compound	symmetry	case	method	remark	result	observed
CoCuAl	F-43m	Pd substituting for Cu, 1 in 8	DFT (LDA)	-	total spin magnetic moment of the cell 0.024 μB; highest spin moment of any atom 0.006 μB	-
HfNbAlC	No. 164	neutral Hf vacancy (VHf), relative to the pure elements, supercell of 32 atoms	WC	doubtful: it includes the strain energy of another functional's geometry	formation energy E_f 6.0 eV	-
MgZnO2	R-3m	-	r²SCANh	-	calculated largest eigenvalue gap in the neighborhood of the Fermi level 4.297 eV; calculated E_LUMO − E_HOMO 4.297 eV	Mg0.5Zn0.5O (alloy): band gap = 4.5 eV (film, metastable solid solution)
Ta2VSi6(001) surface	No. 21	19.4 Å thick film	DFT-PBEsol	-	electron work function 4.1 eV	-
orthorhombic osmium diboride	-	C substituting for B (CB), 1 of 16 replaced	DFT-PBE	-	density of states within about 0.4 eV of the Fermi energy 0.256 states/eV per atom	-
ScInO3	No. 148	-	SevenNet-l3i5+D3(BJ) (machine-learned potential)	without LO-TO splitting	maximum zone-center phonon frequency (no LO-TO splitting) 609 cm⁻¹	-
TiMo2(010) surface	No. 69	11.4 Å thick film	DFT (LDA)	-	electron work function 4.9 eV	-
Si3GeC2O4	C2	sheet, 1 layer	r²SCAN+D3(BJ)	doubtful	ionization energy 6.9 eV	-
AlGa3N4(010) surface	No. 8	6.4 Å thick film	DFT-PBE	-	ionization energy 5.9 eV	-
orthorhombic lithium thiogallate(010) surface	-	7.9 Å thick film	optB88-vdW	-	calculated minimum direct band gap 2.826 eV	bulk LiGaS2 (Pna21): band gap = 4.15 eV
NaMgAs	No. 129	neutral Mg vacancy (VMg), 48 atoms per supercell	r²SCAN+D3(BJ)	-	calculated largest eigenvalue gap in the neighborhood of the Fermi level 1.682 eV; calculated E_LUMO − E_HOMO 0.000 eV	-
Zr2AlN MAX phase(10-10) surface	-	11.3 Å thick film	DFT-PBE	-	specific surface energy 2.2 J/m²	-
In2O3	C2/m	(100) surface, 17.4 Å film	r²SCAN+D3(BJ)	doubtful: it includes the strain energy of another functional's geometry	specific surface energy 1.1 J/m²	-
tetragonal zirconium trialuminide	-	neutral Al vacancy (VAl) (site 3 of 3), 32 atoms per supercell	DFT-r2SCAN	-	density of states within about 0.4 eV of the Fermi energy 0.267 states/eV per atom	-
rock-salt LiCl	Fm-3m	(001) surface, 7.7 Å film	LAK	-	ionization energy 7.5 eV	-
HfSnMoS6	-	Ga substituting for Sn (GaSn) in a sheet, 1 of 4 replaced	DFT-r2SCAN	doubtful	E_vac − E_CBM 5.6 eV	-
Au3CuSn4	C2/m	-	PET-OMAD-S (machine-learned potential)	-	K0 85 GPa	-
SiGe5N8	No. 166	neutral N vacancy (VN) (next to 4 Ge), relative to the pure elements, supercell of 28 atoms	DFT-PBEsol	-	formation energy E_f 2.7 eV	-
Mo2SSeTe2	P3m1	Fe substituting for Mo (next to 6 Te), 1 in 8	r²SCAN+rVV10	-	energy of substitution 1.8 eV	-
HfSTe	P3m1	sheet, 4 layers	DFT-r2SCAN	doubtful	electron work function 4.7 eV	-
InBAl8As6Sb4	Pm	-	r²SCAN+rVV10	doubtful: it includes the strain energy of another functional's geometry	E_f -0.3 eV per atom	-
ZnHg4S5	No. 22	-	DFT-PBE	-	unit-cell parameter a 5.858 Å; b-axis length 5.855 Å; length of lattice vector c 29.75 Å; density 6.691 g/cm³; average nearest-neighbor distance 2.533 Å; mean Zn–neighbor distance (4 nearest neighbors) 2.405 Å	-
cadmium metaarsenate(11-20) surface	No. 162	7.3 Å thick film	DFT-PBEsol	-	ionization energy 7.7 eV	-
Ti2WMoAl12	No. 139	neutral W-on-Al antisite (WAl) (next to 8 Al, 2 Mo and 2 W), 32 atoms per supercell	DFT-PBEsol	-	mean outward relaxation of the nearest neighbours around the defect -0.007 Å; maximum change in position of a host atom 0.034 Å	-